Computed values

an In vacancy near the interface of Al2O3 on As-terminated In0.5Ga0.5As(001), 5.4 Å into the In0.5Ga0.5As from interface 2, the lower As-terminated (001) face of In0.5Ga0.5As against Al2O3, at a site bonded to 4 As | TASK (remark: one site in one model; the defect moves or rebonds away from this site; the same calculation in HSE06 missed its lab check) | (+1/-1) charge transition level above the VBM of In₀.₅Ga₀.₅As 0.11 eV